First-principles data

r2SCAN gives the (001) surface of Rh3Bi4 (space group C2/m) a work function Φ of 4.11 eV.